First-principles data

Pd₆TeO₈ (No. 225) / r2SCAN+rVV10 / density 6.76 g/cm³ / energy above competing phases 97 meV/atom / cohesive energy 4.08 eV/atom
LiBeP (P63mc) / r2SCAN+rVV10 / density 2.17 g/cm³ / energy above competing phases 39 meV/atom / cohesive energy 3.64 eV/atom [experimental value: LiBeP (anti-PbFCl type, P4/nmm): density = 1.98 g/cm³]